With DFT-r2SCAN, we obtain for Hf9Ni4Ge (space group P63/mmc) a density of 12.51 g/cm³, an energy above competing phases of 226 meV/atom, a cohesive energy of 5.91 eV/atom and a states at Fermi level of 1.20 per eV per atom. With r2SCAN+D4, we obtain for monoclinic AsHBr₂ (space group P2₁) a formation energy of -0.30 eV/atom. With DFT-r2SCAN, we obtain for tetragonal La₂MgGe₂ (space group P4/mbm) a density of 5.68 g/cm³, a cohesive energy of 4.32 eV/atom and a states at Fermi level of 0.34 per eV per atom. With r2SCAN+rVV10, we obtain for tetragonal Ba₂ReO₄ (space group I4/mmm) a magnetic moment of 0.00 μB/atom. Calculations on Ag2TcI6 (space group R-3) with r2SCAN+rVV10 yield a formation energy of -0.24 eV/atom. With r2SCAN+U, we obtain for orthorhombic LiMnCl₄ (space group Fdd2) a largest atomic moment of 3.77 μB, a magnetisation of 0.36 T and a lead of parallel spins over the best other order of 5 meV per magnetic atom. Calculations on orthorhombic Hg₃Br₅Cl (space group Cmc2₁) with r2SCAN+rVV10 yield a formation energy of -0.59 eV/atom. With DFT-PBE, we obtain for monoclinic Zn₃(SO₄)S₂ (space group P2₁) a magnetic moment of 0.00 μB/atom. With DFT-r2SCAN, we obtain for orthorhombic LiAuGa (space group Fmmm) a volume of 17.3 Å³/atom. Calculations on BeP2O6 (space group I-42d) with DFT-PBE yield a formation energy of -2.30 eV/atom. In the lab, V2N (P-31m) shows a density of 5.99 g/cm³ (specific gravity). With r2SCAN+D3, we obtain for V2N (space group Pmmn) a density of 6.21 g/cm³, an energy above competing phases of 175 meV/atom and a states at Fermi level of 0.70 per eV per atom. In the lab, KNO3 (Pnma) shows a density of 2.1 g/cm³ (specific gravity) and a cohesive energy of 1804.1 kJ/mol, or 3.7396 eV per atom (298 K). Calculations on α-KNO3 (space group Pnma) with DFT-r2SCAN yield a density of 2.16 g/cm³, an energy above competing phases of -144 meV/atom and a cohesive energy of 3.89 eV/atom. With DFT-r2SCAN, we obtain for orthorhombic KFe₂F₆ (space group Cmmm) a density of 3.48 g/cm³ and a cohesive energy of 4.42 eV/atom. Calculations on monoclinic TiOsP₂ (space group P2₁/m) with r2SCAN+rVV10 yield a density of 8.49 g/cm³, an energy above competing phases of 162 meV/atom, a cohesive energy of 5.90 eV/atom and a states at Fermi level of 0.29 per eV per atom. Calculations on rhombohedral Ca₂HgF₆ (space group R-3m) with DFT-HSE06 yield a computed least direct gap of 4.59 eV. With DFT-HSE06, we obtain for tetragonal cadmium(II) oxalate (CdC₂O₄) (space group I4₁/amd) a computed least direct gap of 6.40 eV.